First-principles data

formula; space group; system; theory; remark; result
hydroxyl-covered m-HfO2(-111) with terminal OH at 2.3/nm², bridging OH at 2.3/nm² and H2O at 2.3/nm²; -; "surface Hf atom (bonded to 6 O, and to F of the adsorbate; 1.9 Å below the adsorbate-free surface's top heavy atom; one of 2 alike) beside reacted NF3 (split into FNO (with O from the slab, with no bond to the surface) and 2 × F (on Hf)), coverage = 0.76/nm2"; r2SCAN ΔSCF on r2SCAN+rVV10 geometries; "its lab check passed, but had no case like this; other products may be lower; less sure for a transition metal in a compound"; "Hf 4f7/2 CLS relative to the substrate component 0.13 eV; Hf 4f7/2 XPS shift due to initial-state effects, measured from the substrate's own peak -0.14 eV; Hf 4f7/2 XPS shift due to final-state effects, measured from the substrate's own peak 0.27 eV"
polar orthorhombic ZrO2 (No. 29) with Al on 6.25% of cation sites, filling adjacent cation planes perpendicular to the b axis one after another, and compensating vacancies on 1.56% of O sites; -; zero stress, Zr30Al2O63 supercell, lowest-energy unconstrained polarization switching path found for 32 formula units; PBEsol; not checked against measurements; energy barrier to polarisation reversal, ΔE_b 7.5 meV per formula unit
gas-phase ligand-exchange reaction SiH2(OCH3)2 + BH3 → SiH3OCH3 + BH2OCH3; -; -; ωB97X-D3(BJ); -; "Si-H bond length in the first product (bond formed by the reaction) 1.48 Å; Mayer bond order of the new Si-H bond in the first product 0.96; first product's Hirshfeld charge on silicon 0.38 e; B-O bond length in the second product (bond formed by the reaction) 1.34 Å; B–O Mayer bond order in the second product (new bond) 1.38; Hirshfeld partial charge q(B) in the second product 0.19 e"
XeF2 adsorbed on bare MgO(100); -; coverage 0.71 per nm², intact; RPBE-D3//r2SCAN+rVV10; "not checked against measurements; at best metastable, as a reacted form is lower in r2SCAN+rVV10"; ΔE_ads (negative means binding) -0.43 eV
oxidative addition reaction PtCl2(CO)2 + Cl2 → PtCl4(CO)2 in the gas phase; -; -; ωB97X-D3(BJ); -; "Hirshfeld partial charge on the Pt atom of the first reactant 0.33 e; bond length r(Cl–Cl) for the reacting bond of reactant 2 1.98 Å; Cl–Cl Mayer BO (reacting bond of reactant 2) 1.10; partial atomic charge (Hirshfeld) on the reacting chlorine of the second reactant 0 e"
Cu_Ta substitutional defect at the (11-21) twin boundary in WC-type TaN; -; 0.66 nm² per solute atom; r2SCAN; "not checked against measurements; the host has moments that may be an artifact"; "Rice-Wang embrittlement energy per solute atom, signed negative for embrittlers and positive for cohesion enhancers, solute at its lowest-energy site on either fracture surface -3.14 eV; change in work of separation per area, solute in the most favourable surface site on either side of the fracture -0.76 J/m²; fracture-surface segregation energy, lowest over the sites of both surfaces, relative to substitutional solute in bulk TaN (negative = attractive) -4.65 eV"
amorphous Ga2O3 (a-Ga2O3); -; "Ga atom (bonded to 5 O; 3.73 Å from the defect) at an O vacancy (charge +2; the missing O was bonded to 3 Ga; nearest metals Ga at 2.4 Å, Ga at 2.5 Å, Ga at 2.7 Å, Ga at 3.1 Å and Ga at 3.7 Å)"; r2SCAN; "such values missed their lab check; a learned potential made the glass; includes a lasting rearrangement of the glass"; "quadrupole interaction constant C_Q of the ⁷¹Ga nucleus -14.4 MHz; quadrupolar asymmetry parameter η_Q 0.42"
hydroxylated (0001) surface of wurtzite ZnO with 5.6 bridging OH groups per nm²; -; "C atom (in C7H19N2Sn; bonded to H, 2 C and Sn) of the adsorbed product of the step O-H* + Sn(iPr)(NMe2)3 → O-Sn(iPr)(NMe2)2* + HNMe2, coverage = 0.92/nm2"; PBEsol ΔSCF on r2SCAN+rVV10 geometries; "not checked against measurements; the slab has an unscreened polarization field; the product may have lower forms"; core-level C 1s binding-energy shift (relative to C bonded to H, 2 C and Sn in gaseous Sn(iPr)(NMe2)3) -1.84 eV
a-SiOₓ (x = 1.75, Si40O70 model); -; reaction Si-O + HCl → Si-Cl + H-O of one molecule with one Si-O bond, site selected as typical, Si–O distance 1.63 Å, first shell of 4 O for the attacked Si and 2 Si for the leaving O, Si–O–Si = 137°; PBE0-D3(BJ) on r2SCAN+rVV10 geometries; "the same calculation in r2SCAN+rVV10 missed its lab check on reaction energies; the glass is a bond-switching model"; energy of the product minus that of the free molecule plus the empty glass 0.93 eV
bare α-quartz SiO2(0001), closed by siloxane bridges; -; Cl atom (bonded to Al) of intact adsorbed AlMe2Cl, coverage 0.70 per nm²; PBEsol ΔSCF on r2SCAN+rVV10 geometries; not checked against measurements; core-level Cl 2p3/2 binding-energy shift relative to Cl bonded to Al in gaseous AlMe2Cl -1.36 eV
reaction Ru(CH2CHCHCH2)(PhEt)* → Ru(CH2CHCHCH2)* + PhEt* on Ru(0001) precovered with 10.1 H per nm²; -; 1.59 nm² cell, PhEt: ethylbenzene; harmonic transition-state theory on RPBE//rev-vdW-DF2; "the search may have missed a lower arrangement of the layer; may be too fast, as any rise to the separated fragments isn't counted"; log10 of the reactive uptake coefficient at 300 °C, excluding site blocking by the layer -5.6
bare Ta(110); -; "C atom (in C2H5Ga; bonded to 2 H, C and Ga) of reacted GaEt3 (split into C2H5Ga (on Ta), C2H5 (on Ta), C2H4 (on Ta) and H (on Ta)), coverage 0.81 per nm²"; r2SCAN ΔSCF on r2SCAN+rVV10 geometries; "its lab check passed, but had no case like this; other products may be lower; a charge-transfer final state, so the main line may lie higher"; E_B(C 1s) (E_F = 0, calibrated to one experimental line) 283.82 eV
Si; -; Te_Si-Sn_Si, charge +1, spin 1/2, about C3v symmetry, nucleus: Si with 4 Si at 2.35 to 2.36 Å, 3.62 Å from the atom with the most spin, mean of 6 alike; PBEsol on HSE06 geometries; probably depends on the cell's size; Voronoi spin population of the atom 0.010 electrons
α-Al2O3(0001) hydroxylated to 15.3 bridge-bonded OH per nm²; -; ordered monolayer of the silanetriol C6H3F5O3Si (O-H* + R-Si(OH)3 → O-Si(OH)2R* + H2O, R = pentafluorophenyl); r2SCAN+rVV10 on rev-vdW-DF2 geometries; "not checked against measurements; the silanes aren't cross-linked; a small difference, which magnifies errors"; energy change per molecule added on taking the packing density from 2.56 to 3.41 per nm² (negative if energy is released) 0.2 eV
molybdenum carbide (Mo2C); Pbcn, no. 60; vacancy-mediated migration of germanium, substituting for Mo, with an Mo vacancy partner, cell setting a < c < b, rich conditions bounded by the elemental phases or by spontaneous vacancy formation, other compounds neglected; PBEsol on r2SCAN geometries; "the same calculation in r2SCAN missed its lab check; diffusion in real samples may be far faster"; "Mo-rich activation energy for diffusion via equilibrium vacancies 5.36 eV; C-rich activation energy for diffusion via equilibrium vacancies 5.06 eV"
rock salt Zn0.67Mg0.33O with S on 8.33% of the anion sites; -; relaxed lattice parameters and positions (zero stress), one Zn32Mg16O44S4 SQS, no configurational averaging; HSE06 on r2SCAN+rVV10 geometries; the same calculation in r2SCAN+rVV10 missed its lab check; energy relative to the wurtzite-type (B4) structure 203.5 meV per formula unit